{"compound": "thermal ALD of PtSi on Si-terminated PtSi(011) (b < a < c setting) using sequential Pt(CH₂CHCH₂)₂, SiHCl₃ and H₂ pulses", "system": "doses: 10 Pa for 2 s then 100 Pa for 10 s then 100 Pa for 10 s, with 5 s purges", "method": "a mean-field microkinetic model on rev-vdW-DF2 (worse than guessing on published processes)", "remark": "this model missed its lab check; growth from the precursor alone may be false; the model has no sink for the precursor's carbon, so any that stays limits growth; saturation is unsure, as dense layers rebuild the surface; self-limited growth, off the film's composition, with solid C favoured; not yet steady", "net growth per cycle (GPC) of Pt at 200 °C [atoms/nm²]": 0.59, "net growth per cycle (GPC) of Si at 200 °C [atoms/nm²]": 0.00}